rhombohedral GeBi2Te4 (R-3m), R-3m ordering, 20% unlike pairs / r2SCAN+rVV10 / energy relative to the R-3m order with 40% unlike pairs: 14.69 meV/atom
rhombohedral InBi2Te4 (R3m), R3m ordering, 10% unlike pairs / rev-vdW-DF2 / energy relative to the R-3m order with 40% unlike pairs: 15.76 meV/atom
Ca4As2HBr (R3m), R3m order with 30% unlike pairs / r2SCAN (remark: doubtful: the cell's symmetry or starting geometry may have kept it from a lower structure) / energy relative to the R-3m order with 40% unlike pairs: 121.8 meV/atom
rhombohedral SrBi2S4 (R3m), R3m ordering, 20% unlike pairs / r2SCAN+D3(BJ) / energy relative to the R-3m order with 40% unlike pairs: 198.9 meV/atom